AlH2I adsorbed on Al-terminated D023-ZrAl3(110) | detailed balance with unit sticking on RPBE//rev-vdW-DF2 (remark: the same calculation in rev-vdW-DF2 missed its lab check on binding energies) | log10(k_des/s⁻¹) at 200 °C: -0.7 | log10(k_des/s⁻¹) at 300 °C: 2.4 | log10(k_des/s⁻¹) at 400 °C: 4.6
Al(CH3CH(CH2)CH3)2(hfac) adsorbed on Al/Cu-terminated η2-CuAl(001) (axes b < c < a), hfac: hexafluoroacetylacetonate | detailed balance with unit sticking on optB88-vdW//rev-vdW-DF2 (remark: the same calculation in rev-vdW-DF2 missed its lab check on binding energies) | log10(k_des/s⁻¹) at 200 °C: -15.3 | log10(k_des/s⁻¹) at 300 °C: -9.1 | log10(k_des/s⁻¹) at 400 °C: -4.7